Task: estimate the r2SCAN and HSE06 result for MnGeN2 in Pna21.
Answer: electronic permittivity 5.56, ionic permittivity 4.50, refractive index 2.36, birefringence 0.030, reflectance below the gap 0.164 and electronic polarisability 6.82 Å³ per formula unit

Task: estimate the DFT-r2SCAN result for BaHf(BO3)2 in R-3.
Answer: electronic permittivity 3.19, ionic permittivity 9.56, refractive index 1.79, birefringence 0.133, reflectance below the gap 0.080 and electronic polarisability 13.1 Å³ per formula unit